Computed values

r²SCAN gives LiTe$_6$Zr$_3$ [P$\bar{3}$m1, no. 164] a formation energy per atom of -1.09 eV atom⁻¹. r²SCAN predicts that Al$_2$Hf [Fd$\bar{3}$m, no. 227] has a theoretical density of 7.52 g/cc, an E$_{coh}$ per atom of 5.02 eV atom⁻¹ and a density of states at the Fermi level of 0.227 per eV per atom. Experiment gives Al2Hf (P63/mmc) a density of 7.532 g/cm³ (X-ray). HSE06 predicts that cubic antiperovskite AsNSr$_3$ has a calculated minimum direct band gap of 1.22 eV and a calculated energy gap including spin-orbit interaction of 1.19 eV. r²SCAN+U predicts that Ba$_3$O$_7$V$_2$ [I4/mmm, no. 139] has a site magnetic moment (max.) of 0.76 μ_B, a saturation magnetisation μ_0M_s of 0.00 T and a ferromagnetic stabilization energy relative to the lowest competing magnetic order of -51 meV per magnetic atom. r²SCAN predicts that B$_2$FeW$_2$ [P4/mbm, no. 127] has a volume per atom of 10.5 Å³/atom. r²SCAN predicts that the (02-21) surface of Mg3Nb6O11 [P-3m1] (remark: may be polar) has a surface energy per unit area of 1.90 J/m². r²SCAN+rVV10 predicts that Ba$_3$Bi$_3$Pd$_2$ [Cmcm, no. 63] has a formation energy per atom of -0.89 eV atom⁻¹. r²SCAN gives L12 AlCu$_3$ [Pm$\bar{3}$m, no. 221] a magnetization M of 0.00 μ_B/atom. PBEsol predicts that the (11$\bar{3}$) surface of Ca$_2$CrNbO$_6$ [P2$_1$/c, no. 14] has a surface energy per unit area of 1.39 J/m². G0W0@r²SCAN (with r²SCAN's spin-orbit coupling added) predicts that O$_{10}$Sn$_4$Ti [P$\bar{1}$, no. 2] has a calculated min. direct gap (G0W0, incl. SOC) of 4.02 eV and a calculated G0W0+SOC direct–fundamental gap difference of 0.00 eV. r²SCAN gives the (011) surface of B$_2$Ru$_2$Th [Fddd, no. 70] an electron work function of 2.95 eV. RPBE predicts that the (111) surface of Ni$_4$ScZn [F$\bar{4}$3m, no. 216] has a RPBE adsorption energy of H of -0.59 eV, a RPBE adsorption energy of S of -1.886 eV and a RPBE adsorption energy difference E$_{ads}$(H) − E$_{ads}$(S) of 1.30 eV.